Computed values

the third intermediate in the aqueous cleavage of the Si-N bond of Si(NHSiH3)(NH2)2-NHSiH3 (a cluster model of silicon nitride) by HF, 3 further explicit waters, etchant at 1 mol/L, associative path; at this point: adduct
functional: B3LYP-D4/C-PCM
length of the Si–N bond to the leaving group: 2.068 Å
d(Si–F) of the new bond: 1.721 Å
new bond–leaving group bond angle: 179 degrees

amorphous SiO$_2$ slab bearing 4.1 OH per square nanometer of surface, gain peak (mostly the antisymmetric C-H stretch of CH3 bonded to Si) in the infrared difference spectrum (after less before, reacting groups only, field normal to the surface, 20 cm-1 line width) of the step O-H* + SiMe3Cl → O-SiMe3* + HCl, slab model with a cell area of 1.5 nm²
functional: r2SCAN+rVV10
remark: not checked against measurements; one small patch, and a learned potential made the glass; the product may have lower forms
IR intensity increase ΔI per cell, as one line of the same peak height: 11 km/mol

gas-phase reaction Ru(acac)3 + H2O → Ru(OH)(acac)2 + Hacac, acac: acetylacetonato
functional: ωB97M-V//PBE0-D3(BJ)
remark: not checked against measurements; the saddle lies below the separated products; the barrier from the reactants' complex may be much higher
apparent enthalpy barrier of the single step at 298 K, relative to infinitely separated reactants: 87.3 kJ/mol
Gibbs free energy of activation at 298 K and 1 bar (one step, relative to separated reactants): 131 kJ/mol
Gibbs free energy of activation at 500 K and 1 bar (one step, relative to separated reactants): 162 kJ/mol
Gibbs free energy of activation at 700 K and 1 bar (one step, relative to separated reactants): 192 kJ/mol

bare monoclinic HfO2(-111), recoil ejection of O from the surface, kick along the outward normal to the O atom, which has 3 O-Hf bonds to the surface and lies 0.46 Å below the highest atom, 1.31 nm² cell at 0 K
functional: r2SCAN molecular dynamics
remark: not checked against measurements; from the kinematics of one elastic head-on hit from behind, so not a sputtering threshold
incident He ion energy E$_i$ at which T$_{max}$ reaches the recoil threshold: 16.2 eV
incident Ne ion energy E$_i$ at which T$_{max}$ reaches the recoil threshold: 10.5 eV
incident Ar ion energy E$_i$ at which T$_{max}$ reaches the recoil threshold: 12.7 eV
incident Kr ion energy E$_i$ at which T$_{max}$ reaches the recoil threshold: 19.3 eV
incident Xe ion energy E$_i$ at which T$_{max}$ reaches the recoil threshold: 26.8 eV
minimum electron kinetic energy needed to reach the recoil threshold: 70.8 keV

Rh in Fm-3m, jump of one solute Ir atom into a neighboring Rh vacancy, 2.69 Å jump with fractional vector 0, 0.5, 0.5
functional: r2SCAN + a wind-force scattering model
remark: this method missed its lab check; the calculated sign isn't robust; its sign is often wrong in transition metals
K (= Z*$_w$·ρ, j ∥ jump direction, negative along the electron flow): 0.000 uOhm cm

surface-fluorinated α-Al$_2$O$_3$(0001), 15.3 F nm⁻², ligand transfer F* + GeCl4 → Cl* + GeFCl3, which hands Cl to a top Al atom (originally bonded to 3 O and 3 F), in-plane supercell area: 1.37 nm2
functional: r2SCAN+rVV10
Bader charge of the reacting Al at the TS: 2.61 e
Bader charge of the reacting F at the TS: -0.81 e
Bader charge of the reacting Ge at the TS: 2.06 e
Bader charge of the reacting Cl at the TS: -0.69 e

(0001) surface of β-Si$_3$N$_4$ bearing 6.0 Si-H bonds and 6.0 NH groups per square nanometer, (dimethylamino)trimethylsilane adsorbed, 1.50 nm² periodic slab model
functional: r2SCAN+rVV10
remark: not checked against measurements
adsorption energy for molecular (undissociated) adsorption, negative if favourable: -0.56 eV

underdense amorphous InGaZnO$_4$ of density 4.75 g/cm³, Ga atom (bonded to 4 O; 3.32 Å from the defect) at an O vacancy (charge 0; the missing O was bonded to 1 In and 2 Zn; nearest metals In at 2.0 Å, Zn at 2.2 Å, Zn at 2.6 Å, Ga at 3.1 Å and Ga at 3.3 Å)
functional: HSE06 on r2SCAN geometries
remark: such values missed their lab check; a learned potential made the glass; includes a lasting rearrangement of the glass
⁷¹Ga quadrupolar coupling constant C_Q: 19.2 MHz

surface decomposition of CH$_3$NH* to CH$_2$NH* + H* on the Si termination of TiSi$_2$(111) in the C54 phase
functional: r2SCAN+rVV10//rev-vdW-DF2
remark: the same calculation in rev-vdW-DF2 missed its lab check
transition-state energy relative to the adsorbed reactant: 1.37 eV

the gas-phase dissociation ZnMe2(SMe2) → ZnMe(SMe2) + CH3
functional: B2GP-PLYP-D3(BJ)//ωB97X-D3(BJ)
remark: not checked against measurements
dissociation energy at 0 K: 3.10 eV

zinc-blende InAs in F-43m, Zn on In's site
functional: DD-RSH-CAM
remark: this method missed its lab check
highest stable charge q: 0.00 e
lowest stable charge state q: -1 e

isolated Cu adatom at a close-packed step edge of Ta(110)
functional: transition-state theory on r2SCAN+rVV10 with PBEsol's prefactor
remark: this method missed its lab check on barriers; the slab's magnetism may be an artefact
hopping rate per path along the step edge, at its foot, at 25 °C: 720000 s⁻¹
hopping rate per path along the step edge, at its foot, at 100 °C: 1.5e+07 s⁻¹
hopping rate per path along the step edge, at its foot, at 250 °C: 4.7e+08 s⁻¹
hopping rate per path along the step edge, at its foot, at 400 °C: 3.2e+09 s⁻¹

bare TiN(100), ordered monolayer of the carboxylic acid C13H10O2 (R-COOH → RCOO* + ½ H2, R = biphenyl-4-yl)
functional: BEEF-vdW on rev-vdW-DF2 geometries
remark: this kind of calculation missed its lab check
most favourable monolayer density in terms of energy per molecule (of 3.2, 3.74 and 4.48): 3.74 molecules/nm²

Co/Si-terminated CoSi(100) with adsorbed CoF$_2$
functional: r2SCAN+rVV10//rev-vdW-DF2
remark: the same calculation in rev-vdW-DF2 missed its lab check; the energy of spin polarization is rev-vdW-DF2's; some starts fell apart, so it may be short-lived; the slab's lower magnetic state isn't used
adsorption energy E$_{ads}$ (negative = bound): -2.62 eV

amorphous indium zinc oxide with an atomic In:Zn ratio of 5:1, H atom (neighbours In at 1.87 Å (which has 5 O), In at 1.92 Å (4 O); nearest O at 2.61 and 2.65 Å) at interstitial H (charge -1; as H on metal; nearest metals In at 1.9 Å, In at 1.9 Å, Zn at 2.8 Å, Zn at 2.9 Å and In at 3.1 Å)
functional: r2SCAN
remark: such values missed their lab check, which had only other elements; a learned potential made the glass; usually not the lowest form at this charge; includes a lasting rearrangement of the glass
²H quadrupolar coupling constant (C_Q): 0.071 MHz
electric field gradient asymmetry parameter: 0.03

first intermediate in the aqueous cleavage of the Si-O bond of Si(OH)F2-OSiH3 (a cluster model of SiO2) by F⁻, 3 further explicit waters, etchant at 1 mol/L, associative path; at this point: adduct
functional: B3LYP-D4/C-PCM
length of the Si–O bond to the leaving group: 1.681 Å

amorphous 1:3:6 indium-gallium-zinc oxide, Ga atom (with a share of the trapped electrons; neighbours O at 1.85, 1.90 and 1.91 Å; nearest metal Ga at 2.37 Å; 4.1 Å from the defect) at an O vacancy holding one H (charge -1; as H on metal; the missing O was bonded to 1 Ga and 3 Zn; nearest metals Ga at 1.8 Å, Zn at 1.9 Å, Zn at 2.2 Å, Zn at 2.6 Å and Zn at 3.3 Å)
functional: r2SCAN
remark: not checked against measurements; a learned potential made the glass; metals trap two of the electrons, and in HSE06 such forms are almost never as stable as charge +1; without the cell's charged background, about 0.2 eV higher per unit of positive charge; with the core hole its sign may differ
initial-state Ga 1s core-level binding energy shift relative to the Ga average in the defect-free film: 0.08 eV
Ga 1s binding energy shift in the initial-state approximation, relative to the same atom without the defect: -0.29 eV

gas-phase protonolysis TS for Rh(CH2CHCH2)3 + (CH3)2NNH2 → Rh(CH3N(CH3)NH)(CH2CHCH2)2 + CH3CHCH2, singlet path
functional: ωB97X-D3(BJ)
d(H–C) of the forming bond: 1.32 Å
H–C Mayer bond order (forming bond): 0.64

an O vacancy in amorphous Ga2O3, 180-atom sample no. 4
functional: HSE06 (relaxed in HSE06)
remark: a learned potential made the glass; not checked against measurements; the RPA puts such levels lower in energy; corrected for the glass's own relaxation
defect level +2/0 below E$_C$ (positive = below the CBM), with each charge state at its minimum-energy site: 0.33 eV

defect complex of an oxygen vacancy and an added hydrogen atom near the a-HfO$_2$/a-InGa$_3$Zn$_2$O$_8$ heterointerface, in the amorphous InGa$_3$Zn$_2$O$_8$, 0.7 Å away from interface 2
functional: HSE06
remark: one site in one model
total spin magnetization in charge state +1: 0.00 Bohr magnetons
shortest bond distance from the H atom, to a neighbouring Ga, charge state +1: 1.655 Å
Q(H) from IAO analysis, charge state +1: -0.26 e

electron-attachment-induced fragmentation of vapor-phase Ir(O)H into IrO⁻ and neutral H
functional: r2SCAN-D4//ωB97X-D3(BJ)
remark: not checked against measurements
E$_{th}$ (thermochemical, 0 K): 1.11 eV

(2,4-dimethylpentadienyl)(ethylcyclopentadienyl)ruthenium adsorbed on hydroxylated anatase TiO2(001), with 4.7 terminal OH per nm², intact molecule, surface coverage 0.78 nm^-2
functional: r2SCAN+rVV10
remark: the real surface's reconstruction is left out
shortest bond from adsorbate Ru to surface H: 2.30 Å
largest change in Ru-C bond length on adsorption: 0.060 Å

aqueous Si-O bond rupture in the SiF$_3$-OSi(NH$_2$)$_3$ cluster model of Si oxynitride with HF as the etching species, 3 extra explicit H2O, [etchant] = 1 M, associative alternative to the lowest pathway found
functional: ωB97M-V/SMD//B3LYP-D4
remark: this method missed its lab check
ΔG‡ at 25 °C (maximum rise in G from the reactants or any prior minimum): 35.2 kJ/mol

B in place of one Si atom 3.8 Å below the Co/Si-terminated CoSi2(110) surface
functional: BEEF-vdW on rescaled rev-vdW-DF2 geometries
remark: the same calculation in rev-vdW-DF2 missed its lab check on pure metals
ΔE for host + BH$_3$(g) → host with B in place of one Si + 3/2 H$_2$(g) + Si(s): 0.42 eV

ethylenediamine-mediated hydrolysis of the Si–Ge linkage in the SiGe model compound SiH$_2$(GeH$_3$)-GeH$_3$ under aqueous conditions, 3 extra explicit H2O, [etchant] = 1 M, associative pathway
functional: r2SCAN-D4/SMD//B3LYP-D4
remark: this method missed its lab check; no saddle was found, so a constrained structure stands in for it
G(TS2) − G(separated reactants) for the Si–Ge bond-breaking step at 25 °C: 63.5 kJ/mol

zinc-blende GaAs in F-43m, Sr on Ga's site, charge -1, Sr relaxed off the site, no free-carrier scattering, 1e20 defects/cm³
functional: PBEsol (partly with r2SCAN force constants) + T-matrix and Boltzmann transport
remark: the same calculation in r2SCAN missed its lab check on dopants that give free carriers; the defect's scattering is probably a little low; from a small supercell, whose images affect the defect strongly; rough, as an atom is too loosely held to be harmonic
lattice thermal conductivity reduction at 300 K: 63 %
additional thermal resistivity at 300 K: 47 m K/kW

amorphous SiO$_2$ with one added Mo atom, defect charge 0, energetically preferred site of each cell, arithmetic mean over cells
functional: DD-PBE0 on r2SCAN geometries
remark: not checked against measurements; a learned potential made the glass
insertion energy relative to an isolated Mo atom: -0.55 eV

*HCOOH → *CHOH + *O on Mo(110) predosed with chlorine to 5.3 atoms nm⁻², periodic surface cell of 1.12 square nanometres
functional: harmonic transition-state theory on optB88-vdW//rev-vdW-DF2
remark: the same calculation in rev-vdW-DF2 missed its lab check on clean surfaces' barriers; the barrier may be too high, as the path starts above the reactants' lowest state; the layer rearranges into a higher form than its reference, and a lower one may exist; any barrier to entering the layer is left out
log10(reaction probability per collision from the gas) at 300 °C, site blocking by the layer ignored: 0.0

gas-phase dissociative ionization e⁻ + SnCl3(SMe) → SnCl2(SMe)⁺ + Cl + 2 e⁻
functional: B2GP-PLYP-D3(BJ)//ωB97X-D3(BJ)
remark: not checked against measurements
E$_{th}$ (thermochemical, 0 K): 11.36 eV

Si$_{32}$C$_{16}$O$_{48}$H$_{32}$ supercell representing OSG (SiCOH) with one CH$_2$ bridge per three oxygen bridges, reaction Si-O + HCl → Si-Cl + H-O of one molecule with one Si-O bond, one representative site, d(Si–O) = 1.62 Å, ∠Si–O–Si = 144°, attacked Si bound to 4 O, leaving O to 2 Si
functional: r2SCAN+rVV10
remark: this method missed its lab check on reaction energies; the glass is a bond-switching model; the attacked bond doesn't fully break
Gibbs energy of reaction Δ$_r$G (25 °C, all partial pressures 1 bar): 1.37 eV
Gibbs energy of reaction Δ$_r$G (400 °C, all partial pressures 1 bar): 1.95 eV
Gibbs energy of reaction Δ$_r$G (900 °C, all partial pressures 1 bar): 2.70 eV

gaseous HfF(NMe2)2⁺, cation of: bis(dimethylamido)fluorohafnium
functional: ωB97M-V//ωB97X-D3(BJ)
multiplicity of the electronic ground state: 1

reaction Ru(hfac)* → Ru(CF3C(O)CC(CF3)O)* + H* on Ru(0001), hfac: hexafluoroacetylacetonate
functional: harmonic transition-state theory on rev-vdW-DF2
remark: this method missed its lab check on barriers
log10 of the forward rate constant in s⁻¹ at 200 °C: 10.8
log10 of the forward rate constant in s⁻¹ at 300 °C: 11.3
log10 of the forward rate constant in s⁻¹ at 400 °C: 11.6
log10 of the backward rate constant in site⁻¹ s⁻¹ at 300 °C and unit coverages: 7.8